First-principles data

compound	system	functional	closest bonding distance of adsorbate B to surface O [angstrom]	shortest hydrogen bond donated by surface O-H groups, H···Cl distance [angstrom]	largest change in B–Cl bond distance upon adsorption [angstrom]
adsorption system of BCl₂ on hydroxylated Al₂O₃(0001) (α phase), 15.3 bridging OH nm^-2	coverage 0.73 per nm², intact	r2SCAN+rVV10	1.48	2.14	0.143